First-principles data

r2SCAN+U and HSE06 run on Sr3FeSbO7 (space group I4mm) finished: maximum longitudinal piezoelectric stress coefficient = 1.47 C m⁻², highest longitudinal piezoelectric charge constant d = 12.0 pC/N, maximum shear piezoelectric charge constant = 11.0 pC/N, magnitude of dh = 7.5 pC/N, maximum longitudinal piezoelectric voltage coefficient g33* = 83.8 mV m/N, square of the maximum thickness-mode electromechanical coupling factor = 10.2 %
r2SCAN meta-GGA run on Ti2RuPdSb2 (space group I-42d) finished: vibrational frequency with the highest IR intensity = 224 cm⁻¹, infrared intensity IIR of the strongest IR-active phonon = 1012 km/mol, IR intensity summed over all modes = 3297 km/mol, ωLO,max = 281 cm⁻¹